CH2CHCCH* + O* → CHCHCCH* + OH* step on the (110) surface of Mo
functional: rev-vdW-DF2
remark: this method missed its lab check
energy barrier measured from the isolated adsorbed reactants: 1.40 eV

the reaction CH2C(C)CH2* + O* → CH2C(C)CH* + OH* on Ru(10-11)
functional: RPBE//rev-vdW-DF2
energy barrier measured from the isolated adsorbed reactants: 1.75 eV